Simulation summary

With DFT-r2SCAN, we obtain for a Zn atom (bonded to 3 O; to 4 O without the defect; 1.83 Å from the defect) at an O vacancy (charge 0; the missing O was bonded to 1 In, 1 Ga and 2 Zn; nearest metals Zn at 1.8 Å, Ga at 1.9 Å, In at 2.0 Å, Zn at 2.5 Å and Zn at 3.7 Å) in a-InGaZnO4 (cooling rate 270 K/ps) (remark: such values missed their lab check; a learned potential made the glass) a zinc-67 quadrupolar coupling C_Q of -19.2 MHz and an asymmetry parameter η of the electric field gradient tensor of 0.61.